First-principles data

## rhombohedral B4 Ni1 (R-3m)
MACE-MPA-0 (machine-learned potential) results
heat of formation: -0.04 eV/atom

## orthorhombic divanadium nitride (Pnnm)
DFT-HSE06 results
heat of formation: -1.07 eV/atom
measured: V2N (P-31m): formation enthalpy = -264.5 kJ/mol (298 K)

## tetragonal Cl1 Fr2 I5 Mn1 (I4mm)
LAK results
remark: doubtful: it includes the strain energy of another functional's geometry
heat of formation: -1.30 eV/atom

## tetragonal Ga3 La1 Ni1 (I-4m2)
DFT (LDA) results
heat of formation: -0.57 eV/atom

## Cs2HgCl (Cmcm)
DFT-PBEsol results
heat of formation: -1.09 eV/atom

## NaN3 (R-3m)
WC results
heat of formation: -0.27 eV/atom
measured: formation enthalpy = 21.7 kJ/mol (298.15 K)

## tetragonal Ca1 S2 Y1 (P4/mmm)
DFT-PBEsol results
heat of formation: -2.18 eV/atom

## rhombohedral Ag5 Pd1 (R32)
DFT-r2SCAN results
heat of formation: -0.05 eV/atom

## orthorhombic Al1 Bi1 Ga1 P1 (Pmm2)
TM results
heat of formation: -0.03 eV/atom

## tetragonal Al1 Cu4 Sc1 Ti1 Zn1 (P4/mmm)
AM05 results
heat of formation: -0.30 eV/atom

## trigonal Al1 In1 Mo2 O8 (P-3m1)
SCAN results
heat of formation: -2.27 eV/atom

## monoclinic ordered Hf0.75Zr0.25Se2 (P2/m)
SevenNet-0+D3(BJ) (machine-learned potential) results
heat of formation: -1.22 eV/atom

## Zr3Mo3N4 (R32)
DFT-r2SCAN results
heat of formation: -0.96 eV/atom

## Ba3CaSe4 (Cmmm)
DFT-PBEsol results
heat of formation: -2.01 eV/atom

## rhombohedral As2 Pb1 Te4 (R-3m)
MS-B86bl results
remark: doubtful: it includes the strain energy of another functional's geometry
heat of formation: -0.08 eV/atom

## monoclinic Bi2 K1 Nb1 O6 (C2/m)
DFT-r2SCAN results
heat of formation: -1.98 eV/atom